Calculations on cubic Al2Lu (space group Fd-3m, cubic) with r2SCAN + defect scattering theory (remark: not checked against measurements; this defect holds the excess only above a site fraction of about 2e-13 at 400 °C) yield a residual resistivity per at.% of excess Lu (dilute limit, with Lu on Al's site as the compensating defect) of 37.5 μΩ cm.